Calculated properties

DFT (r2SCAN) predicts that a Cd substitutional on Ga in α-gallium oxide (remark: this charge state isn't settled) has a nearest-neighbour Cd–O distance, charge state +1 of 2.10 Å, a Δr(Cd) from the lattice site, q = +1 of 0.02 Å, a nearest-neighbour Cd–O distance, charge state -1 of 2.11 Å and a Δr(Cd) from the lattice site, q = -1 of 0.22 Å.